Ti3Mn8Al [P3m1], neutral Ti vacancy (next to 1 Al, 12 Mn and 3 Ti), 36-atom cell, from the pure elements by optB88-vdW (remark: doubtful: it includes the strain energy of another functional's geometry) -> energy of formation 3.84 eV
Rh6Ni5 [P-1] by PBEsol+DMFT -> max. long-lived d moment (PM state) 0.239 μ_B, max. instantaneous d moment 1.292 μ_B, m*/m_band 1.570
Hf3S3Se2Te [R3], 2D slab, 1 layer by r2SCAN+D3(BJ) -> electron affinity χ 4.84 eV
Rb5AuO2Po [P4/mmm], neutral Po vacancy, 36-atom cell by r2SCAN -> mean outward relaxation of the nearest neighbours around the defect 0.064 Å, displacement d_max of the most displaced host atom 0.097 Å
BeGeN2(100) surface [Pna21], 12.9 Å film by HSE06 -> γ_surf 2.18 J m-2
ruthenium monoboride, slab cut parallel to the (11-20) plane, about 7 Å thick by PBEsol -> length of lattice vector a 2.840 Å, b-axis length 4.919 Å, avg. NN distance rNN 2.081 Å, thickness excluding van der Waals radii 5.599 Å
Zr2CrN3 [Immm], (010) surface, 9.0 Å film by r2SCAN -> work function φ 2.37 eV
Al2B2CoMn2(100) surface [Cmmm], 4.3 Å film by r2SCAN+rVV10 -> average DOS within approximately ±0.2 eV of the Fermi level 0.381 states/eV per atom, DOS spin polarization near EF 14.74 %, largest atomic spin magnetic moment 3.264 μ_B